When Si-C bond breaking by F⁻ in the water-solvated Si(OSiH3)2(OH)-CH3 cluster model of a low-dielectric-constant organosilicate (3 additional explicit water molecules, 1 M etchant, associative mechanism) is calculated with r2SCAN-D4/SMD//B3LYP-D4 (remark: this method missed its lab check), the free energy of the pre-reaction complex with respect to the isolated reactants at 25 °C is 20.0 kJ/mol, the ΔG‡(TS1) vs. separated reactants (Si–F formation, 25 °C) is 55.2 kJ/mol, the free energy of the adduct intermediate relative to the isolated reactants at 25 °C is 43.9 kJ/mol, the Gibbs energy of the Si–C cleavage/H-transfer transition state (TS2) at 25 °C measured from the reactants at infinite separation is 158.7 kJ/mol and the G_rel of the product complex (25 °C, reference: infinitely separated reactants) is -64.9 kJ/mol. When the cleavage of the Zn–O bond in the Zn(OH)(H2O)2–OSn(OH)3 cluster (a model of In, Ga, Zn or Sn oxide, e.g. IGZO or ITO) by aqueous OH⁻ (3 additional explicit water molecules, 1 M etchant, hydrolysis) is calculated with r2SCAN-D4/SMD//B3LYP-D4 (remark: this method missed its lab check; includes the metal's uptake of water; the metal may hold too few waters; forms with a further bridge, which can be much lower, were left out), the free energy of the pre-reaction complex with respect to the isolated reactants at 25 °C is -132.2 kJ/mol, the Gibbs free energy of activation for Zn–O bond cleavage at 25 °C relative to the separated reactants is -73.9 kJ/mol and the G_rel of the product complex (25 °C, reference: infinitely separated reactants) is -86.7 kJ/mol. When the aqueous cleavage of the Si-Si bond of Si(SiH3)2(OH)-SiH3 (a cluster model of silicon) by HF2⁻ (6 further explicit waters, etchant at 1 mol/L, associative path) is calculated with PBE0-D3(BJ)/SMD//B3LYP-D4 (remark: this method missed its lab check), the free energy of the pre-reaction complex with respect to the isolated reactants at 25 °C is 14.6 kJ/mol, the ΔG‡(TS1) vs. separated reactants (Si–F formation, 25 °C) is 65.1 kJ/mol, the free energy of the adduct intermediate relative to the isolated reactants at 25 °C is 51.4 kJ/mol, the Gibbs free energy of TS2 (Si–Si cleavage and H transfer) relative to the separated reactants at 25 °C is 87.8 kJ/mol and the G_rel of the product complex (25 °C, reference: infinitely separated reactants) is -53.8 kJ/mol. We ran ωB97M-V/SMD//B3LYP-D4 on AlN etching in water (cluster Al(OH)2(H2O)-NHAl(OH)2(H2O), Al-N bond broken by 2 HF) (3 additional explicit water molecules, 1 M preassociated etchant, incoming ligand binds to the metal first) (remark: this method missed its lab check; includes the metal's uptake of water; the metal may hold too few waters; forms with a further bridge, which can be much lower, were left out) and found that its free energy of the pre-reaction complex with respect to the isolated reactants at 25 °C is -17.1 kJ/mol, its G(TS1) − G(separated reactants) for Al–F bond formation with H transfer at 25 °C is 6.5 kJ/mol, its ΔG(INT1) at 25 °C relative to separated reactants (scissile bond intact, incoming non-water ligand coordinated to the metal) is -55.0 kJ/mol, its free energy of the second transition state (formation of the Al–F bond) relative to the isolated reactants at 25 °C is -23.7 kJ/mol, its Gibbs free energy change at 25 °C from the separated reactants to the second intermediate, with the bond intact and a new non-water ligand on the metal center is -101.5 kJ/mol and its G_rel of the product complex (25 °C, reference: infinitely separated reactants) is -128.2 kJ/mol. When F⁻-induced B–N bond scission in the SiBN model cluster B(OH)2-NHSiH3 in water (3 additional explicit water molecules, 1 M etchant, associative mechanism) is calculated with LC-ωPBE-D3(BJ)/SMD//B3LYP-D4 (remark: this method missed its lab check), the free energy of the pre-reaction complex with respect to the isolated reactants at 25 °C is 25.7 kJ/mol, the ΔG‡(TS1) vs. separated reactants (B–F formation, 25 °C) is 66.6 kJ/mol, the Gibbs free energy of the first intermediate (adduct) relative to the separated reactants at 25 °C is 47.9 kJ/mol, the G_rel of intermediate 2 (adduct, 25 °C, reference: reactants at infinite separation) is 71.1 kJ/mol, the G_rel of the 3rd TS (H transfer, T = 25 °C, zero at separated reactants) is 71.7 kJ/mol and the relative free energy ΔG of the adduct INT3 at 25 °C with the separated reactants as reference is 67.2 kJ/mol. When the aqueous cleavage of the Ge-Ge bond of GeH2(GeH3)-GeH3 (a cluster model of germanium) by water (helped by ethylenediamine) (3 further explicit waters, etchant at 1 mol/L, direct path with no adduct) is calculated with LC-ωPBE-D3(BJ)/SMD//B3LYP-D4 (remark: this method missed its lab check), the free energy of the pre-reaction complex with respect to the isolated reactants at 25 °C is 19.9 kJ/mol, the relative free energy of the post-cleavage intermediate carrying a new group on its center (25 °C, sum of isolated reactants set to zero) is 112.9 kJ/mol, the relative Gibbs energy of TS2 (hydrogen transfer, 25 °C, separated reactants as zero) is 130.3 kJ/mol and the G_rel of the product complex (25 °C, reference: infinitely separated reactants) is 41.1 kJ/mol. We ran r2SCAN-D4/SMD//B3LYP-D4 on the wet-etch step in which aqueous OH⁻ breaks the Si-Ge bond of the SiGe cluster model SiH2(GeH3)-GeH3 (3 additional explicit water molecules, 1 M etchant, associative mechanism) (remark: this method missed its lab check) and found that its free energy of the pre-reaction complex with respect to the isolated reactants at 25 °C is 28.8 kJ/mol, its ΔG‡(TS1) vs. separated reactants (Si–O formation, 25 °C) is 51.5 kJ/mol, its Gibbs free energy of the first intermediate (adduct) relative to the separated reactants at 25 °C is 25.9 kJ/mol, its G_rel of intermediate 2 after bond scission and attachment of a new group to the center (25 °C, reference: separated reactants) is 18.3 kJ/mol, its G_rel of the 3rd TS (H transfer, T = 25 °C, zero at separated reactants) is 13.7 kJ/mol and its G_rel of the product complex (25 °C, reference: infinitely separated reactants) is -54.1 kJ/mol. When the aqueous oxidation of the Si-B bond of Si(OH)3-BH3⁻ (a cluster model of boron-doped silicon) by H2O2 (oxidation in a single elementary step, 1 molar etchant, 3 more waters included explicitly) is calculated with ωB97M-V/SMD//B3LYP-D4 (remark: this method missed its lab check), the free energy of the pre-reaction complex with respect to the isolated reactants at 25 °C is 18.4 kJ/mol and the G_rel of the product complex (25 °C, reference: infinitely separated reactants) is -477.5 kJ/mol. When the neutral aqueous hydrolysis of Si(OH)2F-H at the Si–H bond (associative mechanism, in pure water, 3 extra water molecules treated explicitly) is calculated with PBE0-D3(BJ)/SMD//B3LYP-D4 (remark: this method missed its lab check), the free energy of the pre-reaction complex with respect to the isolated reactants at 25 °C is 4.6 kJ/mol, the Gibbs free energy of the first transition state (Si-O bond formation and 2 H transfers) relative to the separated reactants at 25 °C is 59.8 kJ/mol, the free energy of the adduct intermediate relative to the isolated reactants at 25 °C is 55.7 kJ/mol, the ΔG_TS2 (Si-H breaking + H transfer, T = 25 °C, relative to the free reactants) is 75.7 kJ/mol and the G_rel of the product complex (25 °C, reference: infinitely separated reactants) is -66.1 kJ/mol. We ran r2SCAN-D4/SMD//B3LYP-D4 on the aqueous cleavage of the Si-N bond of SiCl(OH)2-NHSiH3 (a cluster model of nitride with leftover Cl) by H3PO4 (3 additional explicit water molecules, 1 M etchant, associative mechanism) (remark: this method missed its lab check) and found that its free energy of the pre-reaction complex with respect to the isolated reactants at 25 °C is 10.5 kJ/mol, its ΔG‡(TS1) vs. separated reactants (Si–O formation, 25 °C) is 38.5 kJ/mol, its Gibbs free energy of the first intermediate (adduct) relative to the separated reactants at 25 °C is 8.7 kJ/mol, its free energy at 25 °C of the second activated complex (2 hydrogen transfers) relative to the sum of the individual reactant free energies is 13.9 kJ/mol, its G_rel of intermediate 2 (adduct, 25 °C, reference: reactants at infinite separation) is -0.1 kJ/mol and its G(TS3, Si-N breaking) − ΣG(isolated reactants) at 25 °C is 16.8 kJ/mol. When the aqueous cleavage of the Si-Si bond of Si(OSiH3)(SiH3)2-SiH3 (a cluster model of silicon under its native oxide) by water (3 further explicit waters, in pure water, associative path) is calculated with r2SCAN-D4/SMD//B3LYP-D4 (remark: this method missed its lab check), the free energy of the pre-reaction complex with respect to the isolated reactants at 25 °C is 24.7 kJ/mol, the Gibbs free energy of the first transition state (Si-O bond formation and 2 H transfers) relative to the separated reactants at 25 °C is 87.1 kJ/mol, the Gibbs free energy of the first intermediate (adduct) relative to the separated reactants at 25 °C is 87.5 kJ/mol, the G_rel of the second TS (Si–Si bond rupture, 25 °C, zero at the isolated reactants) is 106.5 kJ/mol, the G_rel of intermediate 2 after bond scission and attachment of a new group to the center (25 °C, reference: separated reactants) is 93.4 kJ/mol and the G_rel of the product complex (25 °C, reference: infinitely separated reactants) is -63.0 kJ/mol. We ran DLPNO-CCSD(T)/CBS//B3LYP-D4 plus ωB97M-V/SMD solvation on rupture of the silicon–oxygen bond of the low-k organosilicate model compound Si(CH3)(OH)2-OSiH3 by HF in an aqueous medium (3 additional explicit water molecules, 1 M etchant, associative mechanism) (remark: this method missed its lab check) and found that its free energy of the pre-reaction complex with respect to the isolated reactants at 25 °C is 24.3 kJ/mol, its G(TS1) − G(separated reactants) for Si–F bond formation with H transfer at 25 °C is 80.8 kJ/mol, its Gibbs free energy of the first intermediate (adduct) relative to the separated reactants at 25 °C is 70.4 kJ/mol, its G_rel of intermediate 2 (adduct, 25 °C, reference: reactants at infinite separation) is 49.9 kJ/mol and its G_rel of the product complex (25 °C, reference: infinitely separated reactants) is 9.5 kJ/mol. We ran DLPNO-CCSD(T)/CBS//B3LYP-D4 plus ωB97M-V/SMD solvation on the acid hydrolysis of the Si–C bond in Si(OH)3-CH2SiH3 (a cluster model of SiC or SiCO) by H3O⁺ in aqueous solution (reactants plus 3 explicit H2O, etchant conc. 1 M, dissociative mechanism) (remark: this method missed its lab check; probably too high, as the hydronium must stay beside the bond) and found that its free energy of the pre-reaction complex with respect to the isolated reactants at 25 °C is 30.4 kJ/mol, its Gibbs free energy of the first transition state (H transfer) relative to the separated reactants at 25 °C is 170.7 kJ/mol, its ΔG for forming the first intermediate from the separated reactants at 25 °C, prior to bond cleavage is 146.5 kJ/mol, its Gibbs energy of the Si–C cleavage/H-transfer transition state (TS2) at 25 °C measured from the reactants at infinite separation is 158.3 kJ/mol, its ΔG(separated reactants → intermediate 2) at 25 °C (bond cleavage with no replacement) is 142.4 kJ/mol and its Gibbs energy of the third intermediate relative to the separated reactants (with the bond broken and nothing in its place, 25 °C) is 121.6 kJ/mol. When F⁻-induced Si–Ge bond scission in the SiGe model cluster Si(GeH3)3-GeH3 in water (3 additional explicit water molecules, 1 M etchant, associative mechanism) is calculated with ωB97M-V/C-PCM//B3LYP-D4 (remark: this method missed its lab check), the free energy of the pre-reaction complex with respect to the isolated reactants at 25 °C is 43.8 kJ/mol, the ΔG‡(TS1) vs. separated reactants (Si–F formation, 25 °C) is 60.4 kJ/mol, the Gibbs free energy of the first intermediate (adduct) relative to the separated reactants at 25 °C is 50.0 kJ/mol, the G_rel of intermediate 2 after bond scission and attachment of a new group to the center (25 °C, reference: separated reactants) is 81.0 kJ/mol, the TS3 free energy relative to the reactants at infinite separation (Si-O bond-forming step with H transfer, T = 25 °C) is 93.9 kJ/mol and the G_rel of the product complex (25 °C, reference: infinitely separated reactants) is -9.2 kJ/mol. When the wet-etch step in which aqueous OH⁻ breaks the Si-O bond of the SiO2 cluster model Si(OSiH3)2(OH)-OSiH3 (3 additional explicit water molecules, 1 M etchant, associative mechanism) is calculated with ωB97M-V/C-PCM//B3LYP-D4 (remark: this method missed its lab check), the free energy of the pre-reaction complex with respect to the isolated reactants at 25 °C is -23.1 kJ/mol, the Gibbs free energy of the first transition state (Si-O bond formation and 2 H transfers) relative to the separated reactants at 25 °C is 40.8 kJ/mol, the free energy of the adduct intermediate relative to the isolated reactants at 25 °C is -7.4 kJ/mol, the Gibbs free energy change ΔG on going from the separated reactants to the second TS (Si–O scission) at 25 °C is 22.4 kJ/mol and the G_rel of the product complex (25 °C, reference: infinitely separated reactants) is -17.0 kJ/mol. When the wet-etch step in which aqueous OH⁻ breaks the Si-O bond of the SiO2 cluster model Si(OH)2F-OSi(OH)3 (no further explicit waters, etchant at 1 mol/L, associative path) is calculated with ωB97M-V/SMD//B3LYP-D4 (remark: this method missed its lab check; with so few waters the separated reactants lie too high, so the etchant seems too reactive), the free energy of the pre-reaction complex with respect to the isolated reactants at 25 °C is -77.3 kJ/mol, the G(TS1) − G(separated reactants) for Si–O bond formation with H transfer at 25 °C is -44.1 kJ/mol, the free energy of the adduct intermediate relative to the isolated reactants at 25 °C is -85.4 kJ/mol, the Gibbs free energy change ΔG on going from the separated reactants to the second TS (Si–O scission) at 25 °C is -46.9 kJ/mol and the G_rel of the product complex (25 °C, reference: infinitely separated reactants) is -61.2 kJ/mol.